Calculated properties

Within optB86b-vdW, Ta<sub>2</sub>Nb<sub>2</sub>CN (P3m1) (+2% biaxial strain in the (0001) plane, other dimensions held) is found to have a near-Fermi-level density of states (DOS, window half-width ≈ 0.2 eV) of 0.405 states/eV per atom, an energy relative to the unstrained structure of 18.46 meV atom⁻¹ and a half-trace of the in-plane stress tensor (compression negative) of 10.63 GPa.
Measurements on AgSbO3 (phase not stated) find a band gap of 2.58 eV. AgSbO3 (C2/m) was studied in HISS+SOC, where its calculated band-gap energy equals 2.9 eV.
Within DFT-PBEsol, Ba<sub>2</sub>AgAuO<sub>4</sub> (barium silver gold oxide) (C2/m) (on the lattice of Sr2AgAuO4) (remark: without LO-TO splitting) is found to have a highest-frequency Γ mode without LO–TO splitting of 633 cm-1.
Within B1WC, LiAuH2 (R-3m) (+3% uniaxial strain along [0001], other dimensions held) is found to have a calculated band-gap energy of 1.1 eV.
Within OFR2, intermetallic PtCuAl<sub>6</sub> (P4/mmm) is found to have a calculated band-gap energy of 0.0 eV.
Within evGW0@r2SCAN, CaGa<sub>2</sub>P<sub>2</sub>O<sub>7</sub> (R32) is found to have a calculated band-gap energy of 6.5 eV.
Within DFT-r2SCAN, Al<sub>6</sub>P<sub>5</sub>As (P-4m2) (-0.8% uniaxial strain along [001]) (remark: without LO-TO splitting) is found to have a highest-frequency Γ mode without LO–TO splitting of 484 cm-1.
Within HISS, Hg<sub>3</sub>SSe<sub>2</sub> (P3m1) (at 4 GPa) is found to have a calculated band-gap energy of 0.4 eV.
Within DFT-HSE06, Cd3Zn2Se2Te3 (Imm2) (+2% biaxial strain in the (010) plane) is found to have a calculated minimum direct energy gap of 1.303 eV, an energy relative to the unstrained structure of 5.980 meV atom⁻¹ and a half-trace of the in-plane stress tensor (compression negative) of 1.577 GPa.
Within DFT-r2SCAN, Ti<sub>6</sub>HfSiC<sub>4</sub> (P-6m2) is found to have an electrical resistivity at 300 K of 35 μΩ·cm.
Within vdW-DF-cx, intermetallic V<sub>8</sub>NiPd<sub>2</sub>Pt (C2/m) is found to have a near-Fermi-level density of states (DOS, window half-width ≈ 0.4 eV) of 1.049 states/eV per atom.
Within DFT-r2SCAN, KSr<sub>2</sub>InBr<sub>6</sub> (potassium strontium indium bromide) (R3) is found to have an E<sub>form</sub> of -2.1 eV per atom.